First-principles data

DFT-PBEsol predicts that NiTiAl2 [P3m1] has an elastic constant C13 of 74.83 GPa, an elastic constant C33 of 245.4 GPa, an elastic constant C44 of 28.95 GPa, a Drude plasma energy (mean over directions) of 2.539 eV, a Drude plasma energy (in the basal plane) of 2.330 eV and a Drude plasma energy (along c) of 2.912 eV.

DFT-PBEsol gives Zn2BeMgO4 [I-42m, No. 121] an elastic constant C13 of 133.5 GPa, an elastic constant C33 of 180.6 GPa, an elastic constant C44 of 91.50 GPa, a Poisson's ratio (Hill average) of 0.332, a longitudinal speed of sound in a polycrystal of 7.082 km/s and a transverse speed of sound in a polycrystal of 3.553 km/s.